Computed values

[DFT (r2SCAN)] TiNb2Mo3 (Cmmm): volume = 16 Å³/atom
[r²SCAN+U] NiMnCr2O6 (R3): elastic modulus c11 = 382 GPa, elastic modulus c12 = 156 GPa, elastic modulus c13 = 150 GPa, elastic modulus c33 = 344 GPa, elastic modulus c44 = 134 GPa, elastic modulus c14 = -5.0 GPa
[DFT (r2SCAN)] RhZnGe (I4/mmm): V_zz at the Rh nucleus = -3.90 ×10²¹ V/m², η of the EFG at Rh = 0.00, V_zz at the Zn nucleus = 0.36 ×10²¹ V/m², η of the EFG at Zn = 0.00, absolute value of eQV_zz/h at the zinc nucleus = 1.07 MHz, highest Zn NQR frequency = 0.321 MHz
[DFT (r2SCAN)] Li3Pt2In3 (R3m): real part of the dielectric constant at a wavelength of 633 nm = -10, Im(ε) at 633 nm = 4.1
[hybrid DFT (HSE06)] Bi6IrO12 (R-3): calculated direct gap E_g^dir = 1.57 eV
[DFT (r2SCAN)] SrCu9Ga4 (I4/mcm): calculated VBM–CBM gap = 0.0 eV
[DFT (r2SCAN)] Ti8In2C3N3 (P-3m1): n(Ti 3d) per atom summed over filled states = 2.7, Ti 3d-band center vs. E_F (occupied states) = -2.99 eV, n(In 5s) per atom summed over filled states = 1.1, In 5s-band center vs. E_F (occupied states) = -5.76 eV, n(In 5p) per atom summed over filled states = 2.3, In 5p-band center vs. E_F (occupied states) = -3.13 eV
[DFT (r2SCAN)] Li2BaIn2Sn2 (R-3m): volume = 27 Å³/atom